[DFT-PBEsol] Zr lattice diffusion in face-centred cubic Rh (remark: the same calculation in r2SCAN missed its lab check): activation energy for migration of the Zr–vacancy pair on Rh sites = 1.94 eV